Task: estimate the DFT (LDA) result for the neutral As(Ga) defect (site 1 of 4) in Ga₃NAs₂ (Pmm2, #25) (24-atom supercell, referenced to the pure elements) (remark: doubtful: it includes the strain energy of another functional's geometry).
Answer: formation energy 1.4 eV

Task: estimate the r2SCAN+D3(BJ) result for a sheet of TiSn4S5Se5 (Cm) (1 layer) (remark: doubtful).
Answer: electron affinity 5.7 eV